{"formula": "La2CCl", "sg": "R-3m", "xc": "RPBE + Boltzmann transport with electron-phonon scattering", "remark": "the same calculation in r2SCAN missed its lab check on Hall coefficients for a constant mean free path; so anisotropic that a polycrystal's value can lie far from the mean", "weak-field ordinary Hall coefficient at 295 K with the magnetic field along the a axis [×10⁻¹⁰ m³/C]": -4.90, "low-field ordinary Hall coefficient R_H at 295 K for B ∥ c [×10⁻¹⁰ m³/C]": -4.22, "ordinary R_H at 295 K (low-field limit, directional average, negative if electron-like) [×10⁻¹⁰ m³/C]": -4.67, "phonon-limited μ_H at 295 K (from directional averages) [cm²/Vs]": 8.7}